Computed values

Task: estimate the r2SCAN+rVV10 result for a top Al atom (originally bonded to 5 F) carrying 2 Br (the surface has 2 F fewer) on (11-20) face of alpha-AlF3 (1.39 nm² cell) (remark: a state may be metastable).
Answer: Bader charge q of the aluminum atom 2.59 e, total net charge on the ligands (Bader) -1.51 e, outward atomic displacement of Al -0.03 angstrom, d_min(Al–surface) 1.79 angstrom and number of unbroken bonds between the Al atom and the surface 3